Calculated properties

Within rev-vdW-DF2, atomic H on O-precovered Ru(0001) (9.8 O/nm²) (1.02 nm² of surface per periodic cell) is found to have a net adsorbate charge (Bader partitioning of the electron density) of -0.18 e, a change in work function due to adsorption of -0.03 eV and a largest harmonic frequency of the adsorbed species of 1252 cm-1.